Calculated properties

Calculations on the oxidation of the Ga–P bond in the GaP cluster model Ga(OH)2(H2O)-PH2 by H2O2 in aqueous solution (2 further explicit waters, etchant at 1 mol/L, multistep oxidation) with LC-ωPBE-D3(BJ)/SMD//B3LYP-D4 (remark: this method missed its lab check; the metal has fewer neighbors than in many solids, so may react far more easily than its film; the metal may hold too few waters; ωB97M-V's barriers on metals are below measured ones) yield a Gibbs free energy barrier at 25 °C (largest rise from the reactants or any preceding minimum) of 109.4 kJ mol⁻¹ and a log10 of the per-bond transition state theory rate in s⁻¹ at 25 °C in 1 M etchant of -6.4. With HSE, we obtain for B on Mg's site next to Ti on Mg's site in MgO (Fm-3m) (charge 0, spin 3/2, about C1 symmetry, nucleus: O with 4 Mg at 1.97 to 2.08 Å and 1 Ti at 2.08 Å, 2.08 Å from the atom with the most spin) (remark: a state with opposed spins is lower; the ground state is unsure) a smallest-magnitude principal value of the ¹⁷O hyperfine tensor of -9.38 MHz, a ¹⁷O A-tensor eigenvalue of intermediate magnitude of -10.2 MHz, a principal component of A(¹⁷O) with the largest absolute value of -17.9 MHz and a core spin-polarisation contribution to A_iso(¹⁷O) of 1.29 MHz. With G0W0@ωB97X-D3(BJ)//ωB97X-D3(BJ), we obtain for gaseous Co(acac)(C4H6) (name: (acetylacetonato)(butadiene)cobalt) (remark: not checked against measurements; spin-contaminated) an ionisation energy of occupied level 25, counted from the highest, degenerate levels grouped of 14.4 eV, an ionisation energy of occupied level 26, counted from the highest, degenerate levels grouped of 14.4 eV, an ionisation energy of occupied level 27, counted from the highest, degenerate levels grouped of 14.9 eV, an ionisation energy of occupied level 28, counted from the highest, degenerate levels grouped of 15.1 eV, an ionisation energy of occupied level 29, counted from the highest, degenerate levels grouped of 15.2 eV and an ionisation energy of occupied level 30, counted from the highest, degenerate levels grouped of 15.9 eV. With HSE, we obtain for an Os atom occupying a Si lattice site (OsSi) in low quartz (silica) (charge +2, spin 1, about C2 symmetry, nucleus: O with 2 Si at 1.58 to 1.62 Å, 3.95 Å from the atom with the most spin, mean of 2 alike) (remark: the ground state is unsure) an isotropic ¹⁷O hyperfine constant A_iso of -0.31 MHz, an A_dip(¹⁷O) (A∥ = A_iso + 2A_dip) of -0.61 MHz, an electric quadrupole interaction constant eQV_zz/h of O-17 of -5.49 MHz, a quadrupolar asymmetry parameter ηQ of 0.28, a site spin magnetisation (Voronoi-cell integration) of 0.005 electrons and a p-projected spin magnetization within the atom's PAW sphere of 0.005 electrons.